First-principles data

Q: What does transition-state theory on r²SCAN+rVV10 (no better than guessing on published processes) give for the initial uptake of MoO2Cl2 after the inhibitor dichlorodimethylsilane (100 Pa; a layer with a one-molecule gap in each cell wherever it stays) on bare W(110) surface versus an amorphous Si3N4 surface with 4.3 NH2 per nm² and 4.3 NH per nm² (precursor partial pressure 10 Pa) (remark: this method missed its lab check on sticking probabilities; first steps on ideal surfaces, not a film's selectivity; one patch of a glass that a learned potential made; the slab has a lower form; this approach missed its lab check on selectivity; uptake on Si3N4 is rough; uptake on W(110) may be too high)?
A: The log10 of the uptake rate on W(110) over that on Si3N4 (250 °C) is 4.2, the log10 of the uptake rate on W(110) over that on Si3N4 (400 °C) is 3.8 and the log10 of the uptake rate on W(110) over that on Si3N4 (550 °C) is 3.5.